Within r²SCAN+D3(BJ), Al$_{\mathrm{Zn}}$ (site 3 of 3) in trigonal Zn$_{3}$In$_{2}$S$_{6}$ (#156) (site fraction 1/9) (remark: doubtful: the moment doesn't fit the electron count, so bands are partly filled on this k-mesh) is found to have a total spin moment per cell of 0.501 μ_B and a maximum spin magnetic moment on a single atom of 0.040 μ_B.
Within DFT (PBEsol), S$_{\mathrm{P}}$ in rhombohedral Al$_{2}$NP (#160) (-1.5% biaxial strain in the (0001) plane (indexed on the ordered cell), 1 in 7) is found to have an a-axis length of 3.394 Å, a cell parameter along the c axis of 17.51 Å, a doped-site bond distance d$_{avg}$, averaged over the 4 nearest neighbours of 2.293 Å and an atomic volume change ΔΩ/Ω$_{0}$ of -0.421 %.
Within PET-OMat-S (machine-learned potential), orthorhombic CGeSi$_{4}$ (#44) is found to have a V/N of 17.0 Å^3/atom.
Within RPBE, the (010) orthorhombic PtPdSi$_{2}$ surface (#26) (t$_{film}$ = 12.0 Å) is found to have a density of states within about 0.2 eV of the Fermi energy of 0.472 states/eV per atom.
Within DFT (PBE), trigonal Zr$_{6}$CO (#149) is found to have a calculated energy band gap of 0.00 eV.
Within DFT (PBE), Si$_{\mathrm{Ge}}$ in cubic VGe$_{3}$ (#223) (site fraction 1/24) is found to have a substitution energy E$_{sub}$ of -0.02 eV.
Within AM05, neutral V$_{\mathrm{W}}$ (site 2 of 7) in monoclinic TaW$_{7}$N$_{8}$ (#6) (vs. pure elements, 32 atoms/cell) (remark: doubtful: it includes the strain energy of another functional's geometry) is found to have a defect formation enthalpy ΔH$_{f}$ of -1.84 eV.
Pb substituting for Pt in fluorite-type PtGa2 (Fm-3m) (1 in 8) was studied in DFT (LDA), where its density of states within about 0.4 eV of the Fermi energy equals 0.372 states/eV per atom.
the (100) tetragonal BaFe$_{2}$S$_{4}$ surface (#87) (t$_{film}$ = 10.9 Å) was studied in RPBE (remark: doubtful: it includes the strain energy of another functional's geometry), where its surface energy per unit area equals 0.00 J m⁻².
kyanite (Al$_{2}$SiO$_{5}$) was studied in MACE-MPA-0+D3(BJ) (machine-learned potential), where its formation energy from the elements equals -3.17 eV/atom. When it is measured, the formation enthalpy is -2593.8 kJ/mol (kyanite, 298.15 K).
Within PBE+D3(BJ), Ti$_{\mathrm{Ta}}$ in 1T-tantalum diselenide (1-in-9 doping, with -3% equibiaxial strain parallel to (0001)) is found to have a substitution energy E$_{sub}$ of -1.00 eV.
Si5CGe4 (R3m) was studied in PET-OMAD-S (machine-learned potential) (remark: without LO-TO splitting), where its highest Γ-point phonon frequency equals 728 cm⁻¹.